Calculated properties

Q: What does GGA-PBE give for ZnNi4Ti (Amm2)?
A: The density is 8.05 g/cm³, the energy above competing phases is 60 meV/atom, the cohesive energy is 4.59 eV/atom and the states at Fermi level is 0.60 per eV per atom.

Q: What does r2SCAN meta-GGA give for LiBeH3 (C2221)?
A: The formation energy is -0.25 eV per atom.

Task: estimate the r2SCAN+rVV10 result for PdNb2Se6 (C2/m).
Answer: share of Se p in the states at the Fermi level 25 %

Task: estimate the r2SCAN meta-GGA result for ScZn2F7 (I4/mmm).
Answer: formation energy -3.11 eV per atom

Q: What does r2SCAN meta-GGA give for Heusler InAg2Y?
A: The density is 8.29 g/cm³, the energy above competing phases is -25 meV/atom, the cohesive energy is 3.47 eV/atom and the states at Fermi level is 0.34 per eV per atom.

Task: estimate the r2SCAN meta-GGA result for double perovskite IrCoSr2O6 (C2/m).
Answer: density 7.20 g/cm³, energy above competing phases 4 meV/atom, cohesive energy 5.21 eV/atom and states at Fermi level 0.15 per eV per atom

Q: What does r2SCAN meta-GGA give for Zr4Hf5C (P-3m1) (NM calculation)?
A: The density is 10.00 g/cm³, the cohesive energy is 6.39 eV/atom and the states at Fermi level is 1.14 per eV per atom.

Task: estimate the HSE06 hybrid DFT result for TaAgCs2S4 (Fddd).
Answer: theoretical least direct gap 3.64 eV

Q: What does r2SCAN meta-GGA give for BiYO2I2 (P4mm) (gap: HSE06, wavelength: 775, thickness: 500)?
A: The theoretical Kane energy of the transition across the least direct gap is 5.12 eV.

Q: What does GGA-PBEsol give for Cs2Cr3ThO12 (R3)?
A: The formation energy is -2.25 eV per atom.

Q: What does GGA-PBE give for Sc2AlGe2 (P4/mbm)?
A: The density is 4.72 g/cm³, the energy above competing phases is 13 meV/atom, the cohesive energy is 4.50 eV/atom and the states at Fermi level is 0.41 per eV per atom.

Task: estimate the r2SCAN meta-GGA result for BaPb (Cmcm).
Answer: formation energy -0.79 eV per atom
Experiment gives it a formation enthalpy of -150 kJ/mol.